Simulation summary

OFR2 run on c-titanium disulfide, ε_biax = -2.25% in the (110) plane, all other strains zero finished: energy relative to the unstrained structure = 9.546 meV per atom, average in-plane normal stress (+ tensile, − compressive) = -3.335 GPa
v2-sregTM run on Fe2Gd2Mn (Immm) (remark: doubtful: the cells may be in different spin or electronic states, so their differences needn't come from the stated change) finished: density of states N(E) averaged over approximately E_F ± 0.2 eV = 1.167 states/eV per atom, electron spin polarization in an energy window around E_F = 8.44 %, largest on-site spin moment = 7.031 μB
LDA run on NiPdSb (F-43m), cell parameters taken from AuNiSb finished: net spin moment = 0.00 Bohr magnetons per atom
MACE-MPA-0 (machine-learned potential) run on As3B5In2N4 (Cm) finished: wavenumber of the lowest-lying optical phonon at the Brillouin zone centre (negative if imaginary) = 36.52 cm^-1